When SbBO3 in Cc is calculated with r²SCAN+rVV10, the electron mass within layers is 2.2 m_e, the electron density of states mass is 2.6 m_e, the effective density of conduction states at 300 K is 1.1e+20 per cm³, the distance to the next conduction band is 0.96 eV, the hole mass is 1.3 m_e and the hole mass within layers is 1.5 m_e.
We ran HSE06 hybrid DFT on KHSe3 in No. 2 and found that its calculated least direct gap is 1.99 eV and its calculated band gap with spin-orbit coupling is 1.81 eV.
We ran r2SCAN meta-GGA on GdRhPt in No. 74 and found that its reflectance (450 nm) is 59 %, its reflectance (550 nm) is 60 %, its reflectance (633 nm) is 62 % and its reflectance (650 nm) is 62 %.
When Ba12Rh5Ag in No. 12 is calculated with r²SCAN+rVV10, the field gradient Vzz (Ag) is -4.19 ×10²¹ V/m² and the field gradient's asymmetry (Ag) is 0.04.
When TbAuSn in No. 186 is calculated with r2SCAN meta-GGA, the volume is 23.6 Å³ per atom.
When YBi2O4At in No. 123 is calculated with r²SCAN shifted to the HSE06 gap, the refractive index at 589 nm (across c) is 2.91 and the refractive index at 589 nm (along c) is 2.65.
We ran r²SCAN+U on Ba2YNpO6 in No. 12 and found that its mean Bader charge (Ba) is 1.57 e, its mean Bader charge (Y) is 2.21 e, its mean Bader charge (Np) is 2.65 e and its mean Bader charge (O) is -1.33 e.
When Zr2TiNi4P4 in No. 6 is calculated with r2SCAN meta-GGA, the interband ε2 (0.5 eV) is 29, the interband ε2 (0.75 eV) is 37, the interband ε2 (1 eV) is 35, the interband ε2 (1.25 eV) is 27, the interband ε2 (1.5 eV) is 26 and the interband ε2 (2 eV) is 20.